DFT results

[transition-state theory on ωB97M-V//r2SCAN+rVV10] OH-terminated amorphous Ta2O5 (4.7 OH nm⁻²), HfCl4 adsorbed on a full inhibitor layer of (dimethylamino)trimethylsilane (bound by SiMe3(NMe2) + H* → SiC3H9* + C2H7N; 3.9 per nm²), less one molecule per cell,, 1.27 nm² cell (remark: not checked against measurements; one patch of a glass that a learned potential made; the slab has a lower form; with estimated vibrations): Arrhenius parameter E_a of molecular desorption at 250 °C = 0.95 eV, base-10 logarithm of the rate constant for desorption of the intact molecule in s⁻¹ at 150 °C = 6.2, base-10 logarithm of the rate constant for desorption of the intact molecule in s⁻¹ at 250 °C = 8.3, base-10 logarithm of the rate constant for desorption of the intact molecule in s⁻¹ at 350 °C = 9.8
[transition-state theory on r2SCAN+rVV10] clean W(110), HfI4 adsorbed on a full inhibitor layer of butylphosphonic acid (bound by BuPO3H2 → PC4H10O3* + ½ H2; 5.4 per nm²), 1.48 nm² cell (remark: not checked against measurements; with estimated vibrations): Arrhenius parameter E_a of molecular desorption at 250 °C = 0.50 eV, base-10 logarithm of the Arrhenius A factor for non-dissociative desorption in s⁻¹ at 250 °C = 17.8, base-10 logarithm of the rate constant for desorption of the intact molecule in s⁻¹ at 150 °C = 11.8, base-10 logarithm of the rate constant for desorption of the intact molecule in s⁻¹ at 250 °C = 13.0
[transition-state theory on rev-vdW-DF2//r2SCAN+rVV10] bare Ru(0001), 1-octanethiol adsorbed, 1.57 nm² cell (remark: this method missed its lab check on desorption; crowded by its periodic images): Arrhenius parameter E_a of molecular desorption at 250 °C = 2.26 eV, base-10 logarithm of the rate constant for desorption of the intact molecule in s⁻¹ at 150 °C = -6.7, base-10 logarithm of the rate constant for desorption of the intact molecule in s⁻¹ at 250 °C = -1.5, base-10 logarithm of the rate constant for desorption of the intact molecule in s⁻¹ at 350 °C = 1.9, base-10 logarithm of the rate constant for desorption of the intact molecule in s⁻¹ at 450 °C = 4.4
[transition-state theory on r2SCAN+rVV10] OH-terminated amorphous SiO2 (4.1 OH nm⁻²), (cyclopentadienyl)trimethoxohafnium adsorbed on a full inhibitor layer of (dimethylamino)trimethylsilane (bound by SiMe3(NMe2) + H* → SiC3H9* + C2H7N; 2.8 per nm²), less one molecule per cell,, 1.45 nm² cell (remark: not checked against measurements; one patch of a glass that a learned potential made; the slab has a lower form; with estimated vibrations): Arrhenius parameter E_a of molecular desorption at 250 °C = 0.64 eV, base-10 logarithm of the Arrhenius A factor for non-dissociative desorption in s⁻¹ at 250 °C = 18.3, base-10 logarithm of the rate constant for desorption of the intact molecule in s⁻¹ at 150 °C = 10.7, base-10 logarithm of the rate constant for desorption of the intact molecule in s⁻¹ at 250 °C = 12.2
[transition-state theory on optB88-vdW//r2SCAN+rVV10] bare Mo(110), bis(ethylcyclopentadienyl)ruthenium adsorbed on a full inhibitor layer of 3-hexyne (bound by hexyne → C6H9* + ½ H2; 3.3 per nm²), less one molecule per cell,, 1.54 nm² cell (remark: not checked against measurements; with estimated vibrations): Arrhenius parameter E_a of molecular desorption at 250 °C = 0.76 eV, base-10 logarithm of the rate constant for desorption of the intact molecule in s⁻¹ at 150 °C = 9.1, base-10 logarithm of the rate constant for desorption of the intact molecule in s⁻¹ at 250 °C = 10.9, base-10 logarithm of the rate constant for desorption of the intact molecule in s⁻¹ at 350 °C = 12.1
[transition-state theory on ωB97M-V//r2SCAN+rVV10] amorphous Si3N4 surface with 4.3 NH2 nm⁻² and 4.3 NH nm⁻², (cyclopentadienyl)trimethoxohafnium adsorbed on a full inhibitor layer of acetic acid (bound by AcOH + NH2* → C2H3O2* + NH3; 4.3 per nm²), less one molecule per cell,, 1.16 nm² cell (remark: not checked against measurements; one patch of a glass that a learned potential made; the slab has a lower form; with estimated vibrations): Arrhenius parameter E_a of molecular desorption at 250 °C = 1.02 eV, base-10 logarithm of the rate constant for desorption of the intact molecule in s⁻¹ at 150 °C = 6.1, base-10 logarithm of the rate constant for desorption of the intact molecule in s⁻¹ at 250 °C = 8.5, base-10 logarithm of the rate constant for desorption of the intact molecule in s⁻¹ at 350 °C = 10.0
[transition-state theory on optB88-vdW//r2SCAN+rVV10] amorphous Al2O3 with 7.2 OH per nm², BCl3 adsorbed, 1.11 nm² cell (remark: not checked against measurements; includes a surface proton's move; one patch of a glass that a learned potential made; the slab has a lower form): Arrhenius parameter E_a of molecular desorption at 250 °C = 1.57 eV, base-10 logarithm of the rate constant for desorption of the intact molecule in s⁻¹ at 150 °C = -1.5, base-10 logarithm of the rate constant for desorption of the intact molecule in s⁻¹ at 250 °C = 2.1, base-10 logarithm of the rate constant for desorption of the intact molecule in s⁻¹ at 350 °C = 4.5, base-10 logarithm of the rate constant for desorption of the intact molecule in s⁻¹ at 450 °C = 6.2
[transition-state theory on rev-vdW-DF2//r2SCAN+rVV10] bare (100) face of TiN, MoOCl4 adsorbed on a full inhibitor layer of bis(dimethylamino)dimethylsilane (bound by SiMe2(NMe2)2 → SiC4H12N* + C2H6N*; 1.1 per nm²), less one molecule per cell,, 1.78 nm² cell (remark: not checked against measurements; its electronic state is in doubt; with estimated vibrations): Arrhenius parameter E_a of molecular desorption at 400 °C = 5.37 eV, base-10 logarithm of the rate constant for desorption of the intact molecule in s⁻¹ at 250 °C = -32.9, base-10 logarithm of the rate constant for desorption of the intact molecule in s⁻¹ at 400 °C = -21.3, base-10 logarithm of the rate constant for desorption of the intact molecule in s⁻¹ at 550 °C = -14.0
[transition-state theory on rev-vdW-DF2//r2SCAN+rVV10] clean Cu(111), (ethylcyclopentadienyl)(pyrrolyl)ruthenium adsorbed, 0.88 nm² cell (remark: this method missed its lab check on desorption; a lower, reacted state exists; crowded by its periodic images): Arrhenius parameter E_a of molecular desorption at 250 °C = 1.21 eV, base-10 logarithm of the rate constant for desorption of the intact molecule in s⁻¹ at 150 °C = 3.6, base-10 logarithm of the rate constant for desorption of the intact molecule in s⁻¹ at 250 °C = 6.4, base-10 logarithm of the rate constant for desorption of the intact molecule in s⁻¹ at 350 °C = 8.2, base-10 logarithm of the rate constant for desorption of the intact molecule in s⁻¹ at 450 °C = 9.6
[transition-state theory on ωB97M-V//r2SCAN+rVV10] OH-terminated amorphous HfO2 (6.7 OH nm⁻²), tricarbonyl(2,3-dimethylbutadiene)ruthenium adsorbed, 1.19 nm² cell (remark: not checked against measurements; one patch of a glass that a learned potential made): Arrhenius parameter E_a of molecular desorption at 250 °C = 1.07 eV, base-10 logarithm of the rate constant for desorption of the intact molecule in s⁻¹ at 150 °C = 5.5, base-10 logarithm of the rate constant for desorption of the intact molecule in s⁻¹ at 250 °C = 8.0, base-10 logarithm of the rate constant for desorption of the intact molecule in s⁻¹ at 350 °C = 9.7, base-10 logarithm of the rate constant for desorption of the intact molecule in s⁻¹ at 450 °C = 10.8
[transition-state theory on rev-vdW-DF2//r2SCAN+rVV10] buckled-dimer p(2×2) phase of the clean Si0.5Ge0.5 (100) face, methylsilane adsorbed, 1.22 nm² cell (remark: not checked against measurements; one random arrangement of the alloy): Arrhenius parameter E_a of molecular desorption at 250 °C = 0.41 eV, base-10 logarithm of the rate constant for desorption of the intact molecule in s⁻¹ at 150 °C = 10.8, base-10 logarithm of the rate constant for desorption of the intact molecule in s⁻¹ at 250 °C = 11.8, base-10 logarithm of the rate constant for desorption of the intact molecule in s⁻¹ at 350 °C = 12.4, base-10 logarithm of the rate constant for desorption of the intact molecule in s⁻¹ at 450 °C = 12.8